Calculated properties

VN (#187), Zn dopant on a vanadium site / DFT-r2SCAN (remark: a structure wasn't relaxed in its final electronic state) / Zn Bader charge 1.03 e / μ(Zn) 0.03 μB / V_rel 2.9 Å3 / d_min(Zn-N) 2.14 angstrom / d_min(Zn-V) 2.61 angstrom
otherwise H-terminated Si(001)-(2×1) with rebonded SB steps, reaction SiCl4(g) → SiCl3* + Cl* (dissociative adsorption) at two neighbouring rebonded atoms at a step's foot (bare Si and bare Si), lateral cell area of 4.73 nm² / rev-vdW-DF2//r²SCAN+rVV10 (remark: not checked against measurements) / adsorption energy before reaction, E(adsorbed) − E(separated) -0.40 eV / E(product) − E(separated reactants) -2.76 eV
amorphous ternary oxide containing indium and zinc in a mole ratio of 1 to 2, Zn atom (neighbours O at 1.87, 1.91 and 1.93 Å; nearest metal Zn at 2.79 Å; 2.8 Å from the defect) at an O vacancy (charge +2; the missing O was bonded to 4 Zn; nearest metals Zn at 2.0 Å, Zn at 2.4 Å, Zn at 2.8 Å, Zn at 2.8 Å and Zn at 3.1 Å) / LAK on r²SCAN geometries (remark: such values missed their lab check; a learned potential made the glass; includes a lasting rearrangement of the glass) / ⁶⁷Zn quadrupole coupling constant (C_Q) 54.5 MHz / EFG tensor asymmetry 0.04
buckled-dimer Si0.5Ge0.5(100)p(2×2) surface without adsorbates, Cl atom (bonded to Mo) of intact adsorbed MoO2Cl2, 0.82 nm⁻² coverage / PBEsol ΔSCF on r²SCAN+rVV10 geometries (remark: not checked against measurements; one random arrangement of the alloy; at best metastable, as a reacted form is lower; less sure, as electrons probably drifted into a level that the hole pulls down) / Cl 2p3/2 XPS chemical shift referenced to the Cl atom bonded to Mo in the free MoO2Cl2 molecule -3.20 eV
α-cristobalite SiO2(101) at a hydroxyl coverage of 4.9 nm⁻² (one OH per silanol Si), reaction O-InMe2* + H2O2 → O-InMe(OMe)* + H2O (oxidant's insertion; following O-H* + InMe3 → O-InMe2* + CH4; the grafted In is bonded to one O and one OH of the surface), lateral cell size 1.63 nm² / HSE06-D3(BJ)//r²SCAN+rVV10 (remark: not checked against measurements; a higher saddle may lie on the way; other bonds change too) / energy barrier relative to the adsorbed reactants 1.44 eV / energy of the activated complex with the isolated reactants taken as zero 0.62 eV / reverse barrier from an intermediate 4.91 eV
clean Co(0001) single-crystal surface, ordered monolayer of the phosphonic acid C18H39O3P (R-PO(OH)2 → RPO3H* + ½ H2, R = octadecyl), 1-molecule cell, 3.81 molecules/nm² / rev-vdW-DF2 (remark: this kind of calculation missed its lab check; such tilts were far too large) / off-normal tilt of the molecular chains 52 degrees
In-Ga-Zn oxide (amorphous, 1:3:6 metal atomic ratio), O atom (bonded to 1 Ga and 3 Zn; 3.63 Å from the defect) at an O vacancy (charge 0; the missing O was bonded to 1 Ga and 3 Zn; nearest metals Zn at 1.5 Å, Ga at 2.2 Å, Zn at 2.4 Å, Zn at 2.6 Å and Ga at 3.1 Å) / DFT-r2SCAN (remark: not checked against measurements; a learned potential made the glass; it may ionize in a larger cell; with the core hole its sign may differ) / initial-state chemical shift of the O 1s binding energy from its mean in the defect-free film 0.28 eV / O 1s binding energy shift without final-state effects, relative to the same atom in the absence of the defect -0.11 eV
clean C(001)-2×1 (diamond), neutral P atom on C's site, lateral cell area of 1.01 nm² / r²SCAN+rVV10 (remark: this method missed its lab check; a carrier lies partly on the slab's underside; includes a rearrangement of the surface; its electronic state is in doubt; the reference's carrier lies at the surface, so it depends on that one's depth) / energy of the atom in the outermost layer relative to the ninth layer -6.16 eV / ΔE_seg (L9 → L3, sub-dimer-row site), <0 favourable -1.72 eV
adsorbate-free (0001) surface of the α polymorph of Al2O3, band of the C-H stretch of CH3 bonded to Si (the lower in wavenumber of 2 such; one mode per cell) at the reacting site after the step SiMe3Cl → SiMe3* + Cl*, A_cell = 1.4 nm² / r²SCAN+rVV10 (remark: such values missed their lab check in r2SCAN+rVV10; other bonds also changed, which the equation doesn't show; the product may have lower forms) / harmonic vibrational frequency 2844 1/cm / Morse-corrected vibrational frequency 2717 1/cm / ν̃_harm with H replaced by ²H 2067 1/cm
CpRu(CO)2Et* → CpRu(CO)2(C2H4)* + H* on Ru(10-15) with 8.9 NH per nm² preadsorbed, lateral cell area: 1.69 nm² / RPBE//rev-vdW-DF2 / transition-state energy relative to the gas-phase reactant 2.30 eV
shorted capacitor of wurtzite Al0.67Sc0.33N (0001) on W(110) and under Al(111), 8 cation planes thick, ordered alloy with zigzag chains of the rarer cation, bcc W and fcc Al strained to fit the film, abrupt single-domain model, polarized away from the top interface / RPBE on r²SCAN+rVV10 geometries (remark: not checked against measurements; an electrode reconstructed) / out-of-plane electric field in the film (negative when opposite to the polarization) 2.6 MV/cm
SiC (P63mc), Ge on Si's site at the C core of the basal 90° Shockley partial, 4H polytype, Burgers vector 1/3⟨1-100⟩, line along ⟨11-20⟩, glide plane (0001), core structure: glide set, with the double-period reconstruction, one defect per 12.3 Å of line / HSE06 on r²SCAN geometries (remark: not checked against measurements) / lowest-formation-energy charge state in the dislocation core, E_F at midgap 0.00 e / equilibrium charge state q in the bulk for E_F = E_VBM + E_g/2 0.00 e
amorphous ternary oxide containing gallium and zinc in a mole ratio of 1 to 5, Ga atom (neighbours O at 1.81, 1.82 and 1.82 Å; H at 1.74 Å; nearest metal Ga at 3.03 Å; 1.74 Å from the defect) at an O vacancy holding one H (charge +1; as H on metal; the missing O was bonded to 2 Ga and 1 Zn; nearest metals Ga at 1.9 Å, Ga at 2.0 Å, Zn at 2.6 Å, Zn at 3.0 Å and Zn at 3.4 Å) / DFT-r2SCAN (remark: such values missed their lab check; a learned potential made the glass) / ⁷¹Ga QCC (C_Q) 29.0 MHz / EFG tensor asymmetry 0.51
TaC (#225), free-standing 0.64 nm thick (111) film, 5 atomic planes, top and bottom surfaces terminated by tantalum / RPBE on rescaled r²SCAN geometries (remark: this method missed its lab check on elements' work functions) / work function 4.73 eV
TaSi2 (#180), vacancy-assisted Ir migration, substitutional on the Ta site, paired with a Ta vacancy, chemical potentials limited by the elemental phases or spontaneous vacancy formation, competing compounds neglected / DFT-r2SCAN (remark: this method missed its lab check; an upper bound; a lower path may be missing; diffusion in real samples may be far faster) / Ta-rich activation energy for diffusion via equilibrium vacancies 8.97 eV / Si-rich activation energy for diffusion via equilibrium vacancies 7.59 eV
amorphous ternary oxide containing indium and gallium in a mole ratio of 1 to 1, O atom (neighbours Ga at 1.93 Å (which has 6 O), In at 2.09 Å (5 O), In at 2.12 Å (6 O)), melt-quench model no. 5, without defects, 1 eV smearing, energy calibration from the experimental ZnO peak position / r²SCAN with half a core hole (remark: not checked against measurements; a learned potential made the glass) / O K-edge absorption cross section at the 1st of 3 peaks 0.82 Mb / maximum cross-section σ_max of O K-edge absorption peak 2 of 3 0.85 Mb / σ_abs at the 3rd of 3 O K-edge peaks 0.98 Mb
H-covered Ge(001)-2×1, reaction SiH3CH3(g) + H* → SiH2CH3* + H2(g) (exchange with a surface group; the two bonds swap partners) at a surface Sn atom next to Ge, lateral cell area of 2.56 nm² / transition-state theory on rev-vdW-DF2//r²SCAN+rVV10 (remark: not checked against measurements; a lower path may exist) / log10 of the reaction rate per free site in s⁻¹ from the gas at 1 Torr and 300 °C -12.9 / log10 of the reaction rate per free site in s⁻¹ from the gas at 1 Torr and 400 °C -10.6 / log10 of the reaction rate per free site in s⁻¹ from the gas at 1 Torr and 500 °C -8.8 / common logarithm of the rate constant in s⁻¹ for the adsorbed reactant to cross the barrier at 300 °C -4.5 / common logarithm of the rate constant in s⁻¹ for the adsorbed reactant to cross the barrier at 400 °C -2.0 / common logarithm of the rate constant in s⁻¹ for the adsorbed reactant to cross the barrier at 500 °C -0.1
HfZrO4 (Pc), Au on Hf's site, polar orthorhombic phase, Hf and Zr in alternate (001) planes, charge 0, spin 1/2, about C1 symmetry, nucleus: O with 2 Zr at 2.07 to 2.16 Å and 1 Hf at 2.12 Å, 4.45 Å from the atom with the most spin / DFT-HSE06 / isotropic ¹⁷O HFCC -17.2 MHz / anisotropic ¹⁷O hyperfine coupling constant b (A∥ = a + 2b) -7.28 MHz / nuclear quadrupole coupling constant of ¹⁷O -1.62 MHz / asymmetry parameter of the electric-field-gradient (EFG) tensor 0.61 / atomic spin population (Voronoi partitioning) 0.045 electrons / s-orbital spin population in the atom's PAW sphere 0.002 electrons
the reaction SiBrCH3* → CH3* + SiBr* on Mo/Si-terminated tetragonal MoSi2(110) / RPBE//rev-vdW-DF2 (remark: not checked against measurements) / reaction energy at infinite separation of the adsorbed species 0.48 eV
bulk crystalline GaF3 (R-3c), etch reaction GaF3(s) + Hdmae(g) → GaF2(dmae)(g) + HF(g) (dmae = 2-dimethylaminoethoxide) / r²SCAN+rVV10 / ΔE_overall per atom removed 1.83 eV
HfO2 (#29), Ta dopant on a Hf site neighboring a La dopant on a Hf site, charge -3, spin 1/2, about C1 symmetry, nucleus: Hf with 7 O at 2.07 to 2.50 Å, 3.05 Å from the atom with the most spin / r²SCAN on HSE06 geometries (remark: hardly checked against measurements for such a metal; the electron may be partly the host's own; the isotropic part lacks core polarization) / isotropic hyperfine coupling constant of ¹⁷⁷Hf 32.5 MHz / axial part (A∥ − A_iso)/2 of the ¹⁷⁷Hf hyperfine tensor 4.19 MHz
amorphous ternary oxide containing gallium and zinc in a mole ratio of 5 to 1, Ga atom (bonded to 4 O; 3.37 Å from the defect) at interstitial H (charge -1; as H on metal; nearest metals Ga at 1.5 Å, Ga at 2.5 Å, Ga at 2.8 Å, Ga at 2.9 Å and Ga at 2.9 Å) / HSE06 on r²SCAN geometries (remark: such values missed their lab check; a learned potential made the glass; usually not the lowest form at this charge; includes a lasting rearrangement of the glass) / ⁷¹Ga QCC (C_Q) 20.4 MHz
In-Ga-Zn oxide (amorphous, 3:2:1 metal atomic ratio), O atom (bonded to 1 In, 1 Ga and 2 Zn at 1.89 to 2.13 Å), quenched structure 8, no defects / LAK on r²SCAN geometries (remark: such values missed their lab check; a learned potential made the glass) / C_Q(¹⁷O) 2.39 MHz
Y at the Σ3 (111)[1-10] symmetric tilt grain boundary in bcc Mo, substituting on the most compressed Mo site, one solute atom per 0.69 nm² / DFT-r2SCAN (remark: this method missed its lab check) / solute binding energy relative to a substitutional site in bulk Mo, negative if bound 0.65 eV